Computed values

Compound; Symmetry; Case; experiment; Theory; Remark; Result
Al3In; -; (0001) thin film, about 8 Å thick, with Cd for the outermost In; -; MS2; doubtful; average DOS within approximately ±0.2 eV of the Fermi level 0.553 states/eV per atom
CrCuS2; R3m, No. 160; Al atom occupying a Cr lattice site, 1 in 7; -; r2SCAN meta-GGA; -; "net spin magnetic moment per cell 18 μB; largest single-site spin moment (m_max) 3.044 μB"
Ga2TeS; -; two-dimensional structure; -; DFT (PBE); -; highest zone-center phonon frequency of the computed cell 301.4 cm⁻¹
Ga3Al2InN6; P31m; -; -; WC; -; calculated band gap 2.08 eV
TiHfGe2Si2; F222, No. 22; -; -; DFT (PBEsol); -; "cell parameter a 4.997 Å; b lattice parameter 8.537 Å; lattice parameter c 8.799 Å; crystal density 7.570 g/cm3; mean NN distance 2.617 Å; average distance d_avg from Hf to the 10 nearest atoms 2.777 Å"
Hf2CSn MAX phase; P63/mmc, No. 194; neutral Sn vacancy defect, 32-atom cell; -; DFT (PBE); doubtful; average DOS within approximately ±0.4 eV of the Fermi level 0.414 states/eV per atom
MoW4N5; P-6m2, No. 187; neutral Mo vacancy defect, 40-atom cell; -; AM05; -; average DOS within approximately ±0.4 eV of the Fermi level 0.468 states/eV per atom
ZrSi2N4; Fd-3m; -; -; DFT (PBEsol); -; static k value 17.5
Ga2PAs; P3m1; (11-20) surface, 4.0 Å film; -; HSE06@PBE; -; E_vac − E_CBM 3.49 eV
Sr2H3I; P-3m1, No. 164; neutral H vacancy defect (12-fold site), 24-atom cell, from the pure elements; -; PET-OMat-S (machine-learned potential); -; defect formation energy 0.95 eV
2H-GaSb(11-20) slab; -; 6.5 Å film; GaSb (F-43m): ionisation energy 4.76 eV; DFT (PBEsol); -; ionization potential (IP) 4.95 eV
Sb4Se3Te3(010) slab; C2/m, No. 12; 6.2 Å film; -; DFT (PBE); -; E_vac − E_CBM 4.60 eV
zinc-blende SnC; F-43m; (110) surface, 7.1 Å film, hydrogen-capped; -; HSE06@PBE; -; calculated band gap 2.91 eV
Mn2CoFe(110) slab; F-43m, No. 216; 4.0 Å film; -; DFT (PBEsol); -; calculated band gap 0.00 eV
B2 RuTi(110) slab; -; 6.5 Å film; -; r2SCAN meta-GGA; -; workfunction 4.63 eV
CdO; Fm-3m; -; smallest direct gap 2.3 eV (rocksalt, optical band gap); r2SCAN meta-GGA; doubtful: the gap is so narrow that the bands may be crossed or inverted; calculated minimum direct band gap 1.454 eV